Crystal	Space group	Functional	Average distance d<sub>avg</sub> from Bi to the 4 nearest atoms [angstrom]
In2Ga4AsP3Bi2	C2	DFT (r2SCAN)	2.752